Within vdW-DF2, the (100) surface of CeOBiS2 in P4/nmm (8.1 Å film) is found to have a density of states within about 0.2 eV of the Fermi level of 1.225 states/eV per atom, a spin polarisation near the Fermi level of 74.71 % and a largest spin moment on one atom of 0.652 μB.